## clean Si₀.₅Ge₀.₅(001)-(2×1) strained to Si (−2.0%), reaction AsH3(g) → AsH2* + H* (dissociative adsorption) at the two atoms of one dimer (bare Si and bare Si), 2.36 nm² slab cell
r²SCAN+rVV10 results
remark: one random arrangement of the alloy
As-Si bond length of the newly formed bond in the product: 2.38 Å
H-Si bond length of the newly formed bond in the product: 1.49 Å